Calculated properties

r2SCAN+rVV10 predicts that CdIn2Te3Se (P1) has a mean energy of the filled tellurium 5s states measured from the valence band edge of -10.64 eV, a number of 5p electrons per tellurium atom in filled states of 4.5, a mean energy of the filled tellurium 5p states measured from the valence band edge of -2.00 eV, a number of 4p electrons per selenium atom in filled states of 4.7 and a mean energy of the filled selenium 4p states measured from the valence band edge of -2.42 eV. r2SCAN+rVV10 gives Br$_6$KPuRb (P-31c, no. 163) a closest Pu–Br contact distance of 2.76 angstrom, a closest K–Br contact distance of 3.26 angstrom and a closest Rb–Br contact distance of 3.38 angstrom.